Calculated properties

HSE predicts that a neutral Ta vacancy in TaNb2Rh3 (P4/mmm) (24-atom supercell) has a density of electronic states g(E) within roughly 0.4 eV on either side of the Fermi level of 0.597 states/eV per atom.

rMS-RPBEl predicts that AgCu4Zn8 (C2/m) has a density of electronic states g(E) within roughly 0.4 eV on either side of the Fermi level of 0.202 states/eV per atom.

v2-sregTM predicts that a neutral Ge vacancy (site 5 of 8) in TaW2MoGe8 (Pm) (24-atom supercell) has a density of electronic states g(E) within roughly 0.4 eV on either side of the Fermi level of 0.353 states/eV per atom.

r²SCAN predicts that BaPd6Si4 (P-6m2) has a density of electronic states g(E) within roughly 0.4 eV on either side of the Fermi level of 0.384 states/eV per atom.

r²SCAN predicts that Ru3CoNi2Al6 (Amm2) (remark: doubtful) has a density of electronic states g(E) within roughly 0.4 eV on either side of the Fermi level of 0.401 states/eV per atom.

Measurements on Fe3O4 (Fd-3m) find an ordered moment of 3.82 μB (single crystal, for Fe, 298 K, A (tetrahedral) site, 1.2% Ti, room temperature uncertain). GGA-PBEsol predicts that Fe3O4 (Amm2) (remark: doubtful: it relaxed to a cell whose proportions differ from the given one's by over 8%) has a density of electronic states g(E) within roughly 0.4 eV on either side of the Fermi level of 0.544 states/eV per atom and a highest spin moment of any atom of 3.472 Bohr magnetons.

GGA-PBEsol predicts that Ti3MoN2 (C2/m) has a density of electronic states g(E) within roughly 0.4 eV on either side of the Fermi level of 0.619 states/eV per atom, a Voigt–Reuss–Hill shear modulus of 92.96 GPa, a VRH Young's modulus of 242.9 GPa, a Poisson's ratio from the Hill-averaged bulk and shear moduli of 0.307, an isotropic aggregate VP of 7.386 km s⁻¹ and a polycrystalline transverse sound velocity of 3.900 km s⁻¹.

r²SCAN gives a neutral Co-on-Ru antisite defect (next to 4 Al, 1 Co, 4 Nb and 5 Ru) in NbRuCoAl (P4mm) (48-atom supercell) (remark: not the ground state) a density of electronic states g(E) within roughly 0.4 eV on either side of the Fermi level of 0.475 states/eV per atom, a spin polarization ratio near the Fermi energy of 38.08 %, a total magnetic moment per cell of 15.09 Bohr magnetons and a highest spin moment of any atom of 1.711 Bohr magnetons.